{"compound": "W2IrNi", "space_group": "Pmm2", "method": "GGA-PBE", "formation energy [eV per atom]": -0.13}
{"compound": "Ta3WC4", "space_group": "C2/c", "method": "r2SCAN+rVV10", "remark": "doubtful: it includes the strain energy of another functional's geometry", "formation energy [eV per atom]": -0.49}
{"compound": "MgY4ScOs2", "space_group": "R-3m", "method": "GGA-PBE", "formation energy [eV per atom]": -0.04}
{"compound": "PdAg7", "space_group": "Pmm2", "method": "GGA-PBEsol", "formation energy [eV per atom]": -0.02}
{"compound": "Ba4SrZr5O15", "space_group": "Cmmm", "method": "GGA-PBE", "formation energy [eV per atom]": -3.27}
{"compound": "α-GaPO4", "space_group": "P3121", "method": "WC", "remark": "doubtful: it includes the strain energy of another functional's geometry", "formation energy [eV per atom]": -2.07, "measured": "formation enthalpy = -1413 kJ/mol (trigonal)"}
{"compound": "Al2SeS", "space_group": "R3m", "method": "PBE+D3(BJ)", "formation energy [eV per atom]": -0.78}
{"compound": "rock-salt TiN", "space_group": "Fm-3m", "method": "GGA-PBEsol", "formation energy [eV per atom]": -1.98, "measured": "formation enthalpy = -337.9 kJ/mol (B1, 298.15 K)"}